Computed values

[DFT-PBEsol] Si(100)-2×1 saturated with one NH2 and one H per dimer (NH2 groups aligned on one side of the row), band of the Si-N stretch of NH2 bonded to Si (2 modes per cell) at the reacting site after the step N-H* + SiMe3(NMe2) → N-SiMe3* + HNMe2, in-plane cell area of 1.2 nm² (remark: the product may have lower forms): harmonic wavenumber (intensity-weighted mean) = 772 cm-1
[DFT (r2SCAN)] InGaZnO4 (amorphous, quench rate = 3 K/ps), 24 Ga atoms, sample 6, generated by quenching, no defect introduced (remark: not checked against measurements; a learned potential made the glass): mean initial-state Ga 1s binding-energy shift (of the 18 bonded to 4 O, relative to the mean of all) = 0.04 eV, mean initial-state Ga 1s binding-energy shift (of the 5 bonded to 5 O, relative to the mean of all) = -0.16 eV